[DFT (r2SCAN)] MnPd₂Ag (#123): elastic shear modulus = 51.9 GPa, Young's modulus = 139 GPa, Poisson's ratio σ = 0.34, ρ_calc = 10.1 g/cm³, hydrostatic bulk modulus = 139 GPa, universal anisotropy = 1.9
[DFT (r2SCAN)] Pd7Ge2Bi (I4/mmm): Pd–Ge nearest-neighbor distance = 2.48 Å, Pd–Bi nearest-neighbor distance = 2.86 Å
[DFT (r2SCAN)] Ba₃ZnIn₃ (#12): In 5p orbital occupancy per atom = 2.9, DOS-weighted average of E − E_F over occupied In 5p states = -1.41 eV
[DFT (r2SCAN)] Sc₂MgAg (#123): average Bader charge of Sc = 1.27 e, average Bader charge of Mg = -0.43 e, average Bader charge of Ag = -2.12 e
[r2SCAN+rVV10] Tl2MnNpTe4 (P2/m): zz component of the Mn electric-field-gradient tensor in its principal axis system = 0.97 ×10²¹ V/m², quadrupole asymmetry parameter for manganese = 0.56, Mn quadrupolar coupling constant C_Q (absolute value) = 7.74 MHz, highest ν_NQR(Mn) = 2.20 MHz
[DFT (r2SCAN)] CeCo₂Si₂ (#139): Si 3p orbital occupancy per atom = 2.9, DOS-weighted average of E − E_F over occupied Si 3p states = -3.26 eV
[r2SCAN+rVV10] BaCaNi (#11): DOS(E_F) = 0.57 per eV per atom
[r2SCAN+rVV10] NaBi₂Cl₇ (#2): average Bader volume per Na atom = 11.1 Å3, average Bader volume per Bi atom = 20.3 Å3, average Bader volume per Cl atom = 31.7 Å3
[r2SCAN+rVV10] C₂₁H₁₂Cl₂N₂O₃ (#2): H–O nearest-neighbor distance = 1.00 Å, C–H nearest-neighbor distance = 1.08 Å, C–O nearest-neighbor distance = 1.21 Å, C–N nearest-neighbor distance = 1.32 Å, nearest-neighbour C–C distance = 1.37 Å, C–Cl nearest-neighbor distance = 1.72 Å
[DFT (r2SCAN)] Ti₂FePt (#123): DOS(E_F) = 0.56 per eV per atom
[r2SCAN+rVV10] B2 europium telluride: Eu 5d projected DOS at the Fermi level (states/eV per Eu atom) = 0.078, Eu 4f projected DOS at the Fermi level (states/eV per Eu atom) = 0.30, Te 5s projected DOS at the Fermi level (states/eV per Te atom) = 0.002, Te 5p projected DOS at the Fermi level (states/eV per Te atom) = 0.057
[DFT (r2SCAN)] Ag6SbO6 (P-31c): Sb–O nearest-neighbor distance = 2.01 Å, Ag–O nearest-neighbor distance = 2.10 Å
[DFT (r2SCAN)] Pd₂AgAu₅ (#55): Ag–Au nearest-neighbor distance = 2.87 Å, nearest-neighbour Au–Au distance = 2.87 Å, Pd–Au nearest-neighbor distance = 2.87 Å
[DFT (r2SCAN)] Y₈SiSe₃S₃ (#166): energy width ΔE of the hyperbolic window = 0.00 eV, average interband ε₂ between 800 and 2500 nm = 23
[DFT (r2SCAN)] SrY₂PtO₅ (#127): average Bader charge of Sr = 1.62 e, average Bader charge of Y = 2.19 e, average Bader charge of Pt = 0.68 e, average Bader charge of O = -1.34 e
[r2SCAN+U] ZnNi₂F₆ (#136): electron eff. mass (ab plane) = 0.54 m0, c-axis electron effective mass = 0.52 m0
[DFT (r2SCAN)] Y₂Cu₄GeSi₃ (#115): Ge 4p orbital occupancy per atom = 3.1, DOS-weighted average of E − E_F over occupied Ge 4p states = -4.13 eV, Si 3p orbital occupancy per atom = 3.2, DOS-weighted average of E − E_F over occupied Si 3p states = -3.48 eV
[DFT (r2SCAN)] Li₃CuHf₂Se₆ (#12): electron effective mass = 0.66 m0
[hybrid DFT (HSE06)] Hf₃Co₂Pd₂As₄ (#6): theoretical VBM–CBM gap = 0.00 eV
[r2SCAN+rVV10] ordered In₀.₅Al₀.₅Sb (#122): slope of E_g versus pressure = 139 meV/GPa, theoretical V(dE_g/dV) = -7.19 eV, theoretical derivative of the smallest direct gap with respect to ln V = -7.19 eV, hydrostatic bulk modulus = 51.8 GPa
[r2SCAN+U] Na2Mn(CO3)(PO4) (P21/m): mean atomic volume = 12.5 Å³ per atom
[r2SCAN+rVV10] CsNaPuCl6 (P-31c): spontaneous magnetization = 0.15 T
[DFT (r2SCAN)] La2AgZn16 (R3m): worst-axis resistivity scaling figure of merit ρ_0 × λ = 22.3 ×10⁻¹⁶ Ω m²
[DFT (r2SCAN)] Sc₂FeNiGa₄ (#38): local magnetic moment on Fe = 2.33 μB